PBEsol predicts that Rb₃NbSeTe₃ [R3m] ((0001) in-plane biaxial strain of -2.4%) has a calculated smallest direct gap of 1.130 eV.
N12 gives VTaO₄ [F222] (remark: not the ground state) an energy of formation of -2.50 eV per atom.
r²SCAN predicts that WNi₃Cd₂ [P4/mmm] has an energy of formation of 0.09 eV per atom.
HSE06 gives ScGaZnO₄ [R3m] ((0001) in-plane biaxial strain of +1.5%) a calculated band gap of 4.25 eV.